First-principles data

- hexagonal Sn₃Zr₅Se(0001) slab in #193, terminated by a half-occupied layer of Zr₂Se over Zr₃Sn₃: DFT (r2SCAN) isotropic surface stress f (tensile positive) 0.9 N/m